Computed values

At the rev-vdW-DF2 level, SiCl3I* on mixed Ru/Si-terminated RuSi(110) (CsCl structure) shows a nearest surface Ru distance from adsorbate I of 2.79 Å, a r_max(Cl–Si), adsorbate-internal bonds of 2.05 Å and a Si–I bond distance in the adsorbate of 2.50 Å.
According to r2SCAN+rVV10, HI over Ru(0001) partly covered by a (2×2) O adlayer of one-quarter monolayer in hcp threefold hollows (molecular adsorbate, areal density 0.99 nm⁻²) (remark: at best metastable, as a reacted form is lower in r2SCAN+rVV10) has a minimum I-Ru distance between adsorbate I and surface Ru of 2.72 Å and a maximum change in I–H bond length upon adsorption of 0.029 Å.